Simulation summary

Within DFT (LDA), NaAlSe2 (C2/c) is found to have a calculated VBM–CBM gap of 2.3 eV.
Within DD-r2SCANH+SOC, In2SrI4 (C2/m) (at p = 1 GPa) is found to have a calculated VBM–CBM gap of 3.3 eV.
Within r2SCAN0, Na2SnZrS4 (P2/m) (on the lattice of Na2SnZrSe4) is found to have a calculated VBM–CBM gap of 1.6 eV.
Within rev-vdW-DF2, SnInCuBa (R3m) is found to have a calculated VBM–CBM gap of 0.0 eV.